First-principles data

| Compound | Space group | System | Functional | Remark | Result |
|---|---|---|---|---|---|
| CeBr<sub>3</sub> (cerous bromide) | P6<sub>3</sub>/m | (10-10) facet, 13.8 Å slab | PBEsol | - | surface energy γ 0.09 J m⁻² |
| (311) Cu3Au-type Pt<sub>3</sub>Ti surface | - | 7.1 Å slab | LDA | doubtful: it includes the strain energy of another functional's geometry | surface energy γ 2.65 J m⁻² |
| BaZnIn3 | I4mm | - | LDA | - | N(E) within ~0.4 eV of E<sub>F</sub> 0.364 states/eV per atom |
| W2B3 | Imm2 | - | vdW-DF2 | doubtful: it includes the strain energy of another functional's geometry | formation energy from the elements -0.13 eV atom⁻¹ |
| Nb3Co | Pm-3n | neutral Co vacancy, 32-atom cell | MS-B86bl | - | N(E) within ~0.4 eV of E<sub>F</sub> 1.056 states/eV per atom |
| (010) Ga<sub>4</sub>InAs<sub>4</sub>Sb surface | Cm | 4.1 Å slab | r2SCAN+SOC | doubtful: it includes the strain energy of another functional's geometry | surface energy γ 0.50 J m⁻² |
| Cd<sub>7</sub>MgSe<sub>4</sub>Te<sub>4</sub> | Cm | two dopants in close proximity | LDA | - | theoretical E<sub>LUMO</sub> − E<sub>HOMO</sub> 0.141 eV |
| Ga<sub>2</sub>IrVZr<sub>4</sub> | I4/mmm | - | PBEsol | doubtful: the cell and its end members may not have kept one structure | energy of mixing ΔE<sub>mix</sub> (reference states: Zr<sub>5</sub>IrGa<sub>2</sub> and V<sub>5</sub>IrGa<sub>2</sub>, both in space group I4/mmm) -46.49 meV/atom |
| MgCa<sub>3</sub>N | Pm-3m | P<sub>N</sub>, 1 out of 7 | r2SCAN+D4 | - | N(E) within ~0.4 eV of E<sub>F</sub> 0.623 states/eV per atom |
| Sn<sub>3</sub>TaS<sub>8</sub> | P-3m1 | neutral Ta<sub>Sn</sub> (site 1 of 2), 36-atom host supercell | HSE06+D3(BJ) | - | N(E) within ~0.4 eV of E<sub>F</sub> 0.181 states/eV per atom |
| Al<sub>12</sub>MoW<sub>2</sub>Ti | Pmm2 | - | HSEsol+SOC | - | N(E) within ~0.4 eV of E<sub>F</sub> 0.291 states/eV per atom |
| Y8Ge5Te | I-4 | Sb substituting for Ge (site 1 of 2), 1 in 10 | r2SCAN+rVV10+SOC | - | N(E) within ~0.4 eV of E<sub>F</sub> 0.706 states/eV per atom |
| CoBa<sub>2</sub>B<sub>2</sub>O<sub>6</sub> | C2/m | - | HISS | not the ground state | theoretical E<sub>gap</sub> 5.77 eV |
| HfNiAs<sub>2</sub> | - | (001) thin film, ca. 13 Å thick, in the ordered crystal's own setting, outermost As sites occupied by P | PBEsol+DMFT | - | largest persistent d-electron local moment in the paramagnet 0.079 μB; largest instantaneous d-shell magnetic moment 1.006 μB; mass enhancement factor 1.108 |
| Bi<sub>3</sub>Au<sub>3</sub>Ba | P6<sub>3</sub>/m | - | PET-MAD-S 1.6 (machine-learned potential) | - | minimum optical phonon frequency ω<sub>min</sub> at the Γ point (imaginary modes negative) 15.58 cm^-1 |
| NiSbAs | Pmn21 | neutral Ni-on-As antisite, 24-atom cell, from the pure elements | HSE06 | doubtful: it includes the strain energy of another functional's geometry | defect formation energy 1.64 eV |
| Mg<sub>4</sub>Eu<sub>2</sub>SiGe<sub>3</sub> | Amm2 | - | PET-OMat-S (machine-learned potential) | - | volume per atom 22.5 A^3/atom |
| Zn13Al2 | R-3m | neutral Al interstitial, 30-atom cell | HSE06 | - | N(E) within ~0.4 eV of E<sub>F</sub> 0.198 states/eV per atom |
| W2OF8 | C2/m | - | r2SCAN-L | - | theoretical widest DOS gap near the Fermi level E<sub>F</sub> 4.226 eV; theoretical E<sub>LUMO</sub> − E<sub>HOMO</sub> 0.114 eV |
| ordered ZrBr<sub>1.5</sub>Cl<sub>1.5</sub> | P-62m | F<sub>Cl</sub>, 1 out of 9 | PBE0-1/3 | - | theoretical E<sub>LUMO</sub> − E<sub>HOMO</sub> 2.387 eV |
| Sn3S4Se2 | C2/m | sheet, 2 layers | HSE06@PBE | - | ionization potential 6.63 eV |
| PbSnSTe | Cm | (010) surface, 6.4 Å film | HISS | - | theoretical smallest valence-to-conduction band gap at the same k-point 1.078 eV |
| AlTi<sub>2</sub>N | P6<sub>3</sub>/mmc | Nb<sub>Ti</sub>, 1 out of 16 | N12 | - | N(E) within ~0.4 eV of E<sub>F</sub> 0.461 states/eV per atom |
| Ga<sub>8</sub>Ag<sub>3</sub>CuV<sub>2</sub>Zr<sub>2</sub> | Fmm2 | - | r2SCAN | - | formation energy from the elements -0.15 eV atom⁻¹ |
| (11-20) InSc<sub>4</sub>C<sub>2</sub>S surface | P-6m2 | 5.0 Å slab | vdW-DF3-opt1 | doubtful: it includes the strain energy of another functional's geometry | surface energy γ 1.81 J m⁻² |
| FeSi-type ruthenium monosilicide | - | Nb<sub>Ru</sub>, 1 out of 16 | BLYP | doubtful: it includes the strain energy of another functional's geometry | ΔE<sub>sub</sub> 0.84 eV |
| (010) Bi<sub>2</sub>AgO<sub>3</sub>F surface | P2<sub>1</sub>/m | 5.3 Å slab | SevenNet-l3i5+D3(BJ) (machine-learned potential) | - | surface energy γ 0.67 J m⁻² |
| (110) Ga<sub>2</sub>PBi surface | I-42d | 8.3 Å slab | HISS | - | ionization potential 5.13 eV |
| (100) TiWHf<sub>2</sub>O<sub>8</sub> surface | Cmm2 | 10.0 Å slab | HISS | doubtful | E<sub>vac</sub> − E<sub>CBM</sub> 3.83 eV |
| BiY<sub>2</sub>Te | R-3m | - | r2SCAN+D3(BJ)-ATM+SOC | doubtful: it includes the strain energy of another functional's geometry | formation energy from the elements -1.36 eV atom⁻¹ |
| ZnCaSO | Pmm2 | - | MACE-MPA-0 (machine-learned potential) | doubtful: the cell and its end members may not have kept one structure | energy of mixing ΔE<sub>mix</sub> (reference states: CaZnO<sub>2</sub> and CaZnS<sub>2</sub>, both in space group Pmmn) 166.1 meV/atom |
| In<sub>2</sub>RhMg | Cmcm | neutral V<sub>In</sub>, 24-atom host supercell | PBEsol | - | N(E) within ~0.4 eV of E<sub>F</sub> 0.403 states/eV per atom |